Compound & Space group & Theory & Bulk elastic modulus [GPa] \\
\hline
GaBAl10N12 & P1 & PET-MAD-S 1.6+D3(BJ) (machine-learned potential) & 210 \\
Y$_3$InP$_4$ & Pm$\bar{3}$m & SevenNet-0 (machine-learned potential) & 89 \\
Ag$_9$GaSn$_2$ & P$\bar{3}$m1 & PET-MAD-S 1.6 (machine-learned potential) & 72 \\
L1₂-ordered AgPt$_3$ & - & EAM (force field) & 258 \\
ordered Sn$_{0.125}$Ge$_{0.125}$Si$_{0.75}$O$_2$ & C2/m & rigid-ion Morse (force field) & 286 \\
Nb2O5 & Pbam & DFT (PBE) & 22 \\
ordered PtAl$_{1.5}$Ga$_{0.5}$ & Pn$\bar{3}$m & MACE-MPA-0 (machine-learned potential) & 111 \\
Na$_2$HF & P4/mmm & r2SCAN+D3(BJ) & 40 \\